{"formula": "NpTi2O6", "sg": "C2/m", "xc": "r2SCAN shifted to the HSE06 gap", "long-wavelength refractive index": 2.16, "ε_inf": 4.68, "refractive index at a wavelength of 589 nm": 2.22, "long-wavelength Δn": 0.025, "Δn at 589 nm": 0.027, "Abbe number": 27}
{"formula": "tetragonal Cl₆Li₂Pa", "sg": "No. 136", "xc": "r2SCAN shifted to the HSE06 gap", "long-wavelength refractive index": 1.71, "ε_inf": 2.93, "refractive index at a wavelength of 589 nm": 1.73, "long-wavelength Δn": 0.026, "Δn at 589 nm": 0.028, "Abbe number": 45}
{"formula": "Li3PdF6", "sg": "R-3", "xc": "r2SCAN shifted to the HSE06 gap", "long-wavelength refractive index": 1.61, "ε_inf": 2.60, "refractive index at a wavelength of 589 nm": 1.84, "long-wavelength Δn": 0.001, "Δn at 589 nm": 0.134, "direct optical absorption onset E_onset at 1 μm⁻¹ [eV]": 2.17}
{"formula": "triclinic C₂₁H₁₄ClFO₂", "sg": "No. 2", "xc": "r2SCAN+rVV10 shifted to the HSE06 gap", "long-wavelength refractive index": 1.87, "ε_inf": 3.51, "refractive index at a wavelength of 589 nm": 1.99, "long-wavelength Δn": 0.532, "Δn at 589 nm": 0.710, "Abbe number": 8.1}
{"formula": "trigonal CoO₂Se₂Sr₂Zn", "sg": "No. 156", "xc": "r2SCAN shifted to the HSE06 gap", "long-wavelength refractive index": 2.09, "ε_inf": 4.39, "refractive index at a wavelength of 589 nm": 2.17, "long-wavelength Δn": 0.154, "Δn at 589 nm": 0.194, "Abbe number": 19}
{"formula": "Cs3PbCo2F9", "sg": "P-3m1", "xc": "r2SCAN+U shifted to the HSE06 gap", "long-wavelength refractive index": 1.64, "ε_inf": 2.69, "refractive index at a wavelength of 589 nm": 1.66, "long-wavelength Δn": 0.001, "Δn at 589 nm": 0.001, "Abbe number": 53}
{"formula": "monoclinic H₂KO₄P", "sg": "No. 9", "xc": "r2SCAN shifted to the HSE06 gap", "long-wavelength refractive index": 1.51, "ε_inf": 2.27, "refractive index at a wavelength of 589 nm": 1.52, "long-wavelength Δn": 0.024, "Δn at 589 nm": 0.024, "Abbe number": 87, "measured": "H2KO4P (I-42d): refractive index = 1.51 (single crystal, n0), electronic permittivity = 2.28 (single crystal, at 500 nm, in the basal plane, square of index near 500 nm, not long-wavelength limit), size of the birefringence = 0.034 (single crystal, at 1064 nm)"}
{"formula": "tetragonal CsF₈Np", "sg": "No. 129", "xc": "r2SCAN shifted to the HSE06 gap", "long-wavelength refractive index": 1.82, "ε_inf": 3.33, "refractive index at a wavelength of 589 nm": 1.93, "long-wavelength Δn": 0.016, "Δn at 589 nm": 0.004, "Abbe number": 9.6}
{"formula": "rhombohedral O₆PbSrTl₂", "sg": "No. 146", "xc": "r2SCAN shifted to the HSE06 gap", "long-wavelength refractive index": 2.39, "ε_inf": 5.73, "refractive index at a wavelength of 589 nm": 2.64, "long-wavelength Δn": 0.069, "Δn at 589 nm": 0.132, "direct optical absorption onset E_onset at 1 μm⁻¹ [eV]": 1.59}
{"formula": "triclinic C₃₆H₁₂F₄N₄", "sg": "No. 2", "xc": "r2SCAN+rVV10 shifted to the HSE06 gap", "long-wavelength refractive index": 2.53, "ε_inf": 6.43, "refractive index at a wavelength of 589 nm": 1.24, "long-wavelength Δn": 0.820, "Δn at 589 nm": 2.564, "direct optical absorption onset E_onset at 1 μm⁻¹ [eV]": 0.79}
{"formula": "C8H6Br2O4", "sg": "P21/c", "xc": "r2SCAN+rVV10 shifted to the HSE06 gap", "long-wavelength refractive index": 1.94, "ε_inf": 3.75, "refractive index at a wavelength of 589 nm": 2.14, "long-wavelength Δn": 0.205, "Δn at 589 nm": 0.409, "direct optical absorption onset E_onset at 1 μm⁻¹ [eV]": 2.28}
{"formula": "C10H12Co2N2O10", "sg": "P21/c", "xc": "r2SCAN+rVV10 shifted to the HSE06 gap", "long-wavelength refractive index": 1.66, "ε_inf": 2.74, "refractive index at a wavelength of 589 nm": 1.69, "long-wavelength Δn": 0.069, "Δn at 589 nm": 0.080, "Abbe number": 25}
{"formula": "rhombohedral B₂K₂O₆Ti", "sg": "No. 166", "xc": "r2SCAN shifted to the HSE06 gap", "long-wavelength refractive index": 1.83, "ε_inf": 3.37, "refractive index at a wavelength of 589 nm": 1.88, "long-wavelength Δn": 0.133, "Δn at 589 nm": 0.150, "Abbe number": 25}
{"formula": "monoclinic AsCuO₂", "sg": "No. 5", "xc": "r2SCAN shifted to the HSE06 gap", "long-wavelength refractive index": 2.09, "ε_inf": 4.38, "refractive index at a wavelength of 589 nm": 2.18, "long-wavelength Δn": 0.212, "Δn at 589 nm": 0.256, "Abbe number": 15}
{"formula": "K2PdP2", "sg": "Cmcm", "xc": "r2SCAN+rVV10 shifted to the HSE06 gap", "long-wavelength refractive index": 2.72, "ε_inf": 7.38, "refractive index at a wavelength of 589 nm": 3.57, "long-wavelength Δn": 0.524, "Δn at 589 nm": 1.451, "direct optical absorption onset E_onset at 1 μm⁻¹ [eV]": 2.20}
{"formula": "monoclinic NdS₆Tb₃", "sg": "No. 11", "xc": "r2SCAN shifted to the HSE06 gap", "long-wavelength refractive index": 2.50, "ε_inf": 6.26, "refractive index at a wavelength of 589 nm": 2.68, "long-wavelength Δn": 0.027, "Δn at 589 nm": 0.040, "direct optical absorption onset E_onset at 1 μm⁻¹ [eV]": 2.44}
{"formula": "orthorhombic CCuO₅Rb₅", "sg": "No. 25", "xc": "r2SCAN shifted to the HSE06 gap", "long-wavelength refractive index": 1.62, "ε_inf": 2.61, "refractive index at a wavelength of 589 nm": 1.66, "long-wavelength Δn": 0.074, "Δn at 589 nm": 0.086, "direct optical absorption onset E_onset at 1 μm⁻¹ [eV]": 2.99}
{"formula": "triclinic Hf₁₅O₃₁Sr", "sg": "No. 1", "xc": "r2SCAN shifted to the HSE06 gap", "long-wavelength refractive index": 2.05, "ε_inf": 4.19, "refractive index at a wavelength of 589 nm": 2.08, "long-wavelength Δn": 0.055, "Δn at 589 nm": 0.059, "Abbe number": 46}
{"formula": "(N2H5)(H2PO4)", "sg": "P212121", "xc": "r2SCAN+rVV10 shifted to the HSE06 gap", "long-wavelength refractive index": 1.55, "ε_inf": 2.41, "refractive index at a wavelength of 589 nm": 1.56, "long-wavelength Δn": 0.010, "Δn at 589 nm": 0.010, "Abbe number": 86}
{"formula": "cubic F₆K₂MoNa", "sg": "No. 225", "xc": "r2SCAN+U shifted to the HSE06 gap", "long-wavelength refractive index": 1.49, "ε_inf": 2.21, "refractive index at a wavelength of 589 nm": 1.50, "Abbe number": 69, "direct optical absorption onset E_onset at 1 μm⁻¹ [eV]": 7.88, "calculated optical absorption onset relative to Eg [eV]": 3.58}
{"formula": "triclinic C₁₈H₁₇N₃", "sg": "No. 2", "xc": "r2SCAN+rVV10 shifted to the HSE06 gap", "long-wavelength refractive index": 2.03, "ε_inf": 4.12, "refractive index at a wavelength of 589 nm": 2.68, "long-wavelength Δn": 1.025, "Δn at 589 nm": 2.338, "direct optical absorption onset E_onset at 1 μm⁻¹ [eV]": 2.33}
{"formula": "Ca3Ga3NbSi2O14", "sg": "P321", "xc": "r2SCAN shifted to the HSE06 gap", "long-wavelength refractive index": 1.80, "ε_inf": 3.25, "refractive index at a wavelength of 589 nm": 1.83, "long-wavelength Δn": 0.052, "Δn at 589 nm": 0.058, "Abbe number": 43}
{"formula": "Ba3ScB9O18", "sg": "P63/m", "xc": "r2SCAN shifted to the HSE06 gap", "long-wavelength refractive index": 1.67, "ε_inf": 2.79, "refractive index at a wavelength of 589 nm": 1.69, "long-wavelength Δn": 0.081, "Δn at 589 nm": 0.083, "Abbe number": 70}
{"formula": "CaAgSeBr", "sg": "R-3m", "xc": "r2SCAN+rVV10 shifted to the HSE06 gap", "long-wavelength refractive index": 2.22, "ε_inf": 4.93, "refractive index at a wavelength of 589 nm": 2.35, "long-wavelength Δn": 0.018, "Δn at 589 nm": 0.022, "direct optical absorption onset E_onset at 1 μm⁻¹ [eV]": 2.66}
{"formula": "double perovskite Cs2AgInF6", "sg": "Fm-3m", "xc": "r2SCAN shifted to the HSE06 gap", "long-wavelength refractive index": 1.57, "ε_inf": 2.45, "refractive index at a wavelength of 589 nm": 1.58, "Abbe number": 62, "direct optical absorption onset E_onset at 1 μm⁻¹ [eV]": 5.03, "calculated optical absorption onset relative to Eg [eV]": 0.89}
{"formula": "tetragonal La₂O₂Pd", "sg": "No. 139", "xc": "r2SCAN shifted to the HSE06 gap", "long-wavelength refractive index": 4.05, "ε_inf": 16.4, "refractive index at a wavelength of 589 nm": 2.47, "long-wavelength Δn": 1.514, "Δn at 589 nm": 2.035, "direct optical absorption onset E_onset at 1 μm⁻¹ [eV]": 0.47}
{"formula": "triclinic C₂₂H₂₄O₆S₂", "sg": "No. 2", "xc": "r2SCAN+rVV10 shifted to the HSE06 gap", "long-wavelength refractive index": 1.77, "ε_inf": 3.13, "refractive index at a wavelength of 589 nm": 1.81, "long-wavelength Δn": 0.269, "Δn at 589 nm": 0.305, "Abbe number": 28}
{"formula": "monoclinic FeNaNbSe₃", "sg": "No. 11", "xc": "r2SCAN shifted to the HSE06 gap", "long-wavelength refractive index": 3.50, "ε_inf": 12.2, "refractive index at a wavelength of 589 nm": 3.15, "long-wavelength Δn": 1.122, "Δn at 589 nm": 0.349, "direct optical absorption onset E_onset at 1 μm⁻¹ [eV]": 1.13}
{"formula": "monoclinic CrF₄Rb", "sg": "No. 15", "xc": "r2SCAN+U shifted to the HSE06 gap", "long-wavelength refractive index": 1.51, "ε_inf": 2.29, "refractive index at a wavelength of 589 nm": 1.52, "long-wavelength Δn": 0.034, "Δn at 589 nm": 0.036, "Abbe number": 70}
{"formula": "orthorhombic CaNaNbO₄", "sg": "No. 63", "xc": "r2SCAN shifted to the HSE06 gap", "long-wavelength refractive index": 1.80, "ε_inf": 3.24, "refractive index at a wavelength of 589 nm": 1.83, "long-wavelength Δn": 0.055, "Δn at 589 nm": 0.058, "Abbe number": 39}
{"formula": "monoclinic CrHfSe₄Tl", "sg": "No. 10", "xc": "r2SCAN+rVV10 shifted to the HSE06 gap", "long-wavelength refractive index": 3.01, "ε_inf": 9.07, "refractive index at a wavelength of 589 nm": 3.42, "long-wavelength Δn": 0.258, "Δn at 589 nm": 0.357, "direct optical absorption onset E_onset at 1 μm⁻¹ [eV]": 1.39}
{"formula": "rhombohedral O₁₂Sc₆Tc", "sg": "No. 148", "xc": "r2SCAN shifted to the HSE06 gap", "long-wavelength refractive index": 2.29, "ε_inf": 5.23, "refractive index at a wavelength of 589 nm": 2.38, "long-wavelength Δn": 0.038, "Δn at 589 nm": 0.018, "direct optical absorption onset E_onset at 1 μm⁻¹ [eV]": 1.80}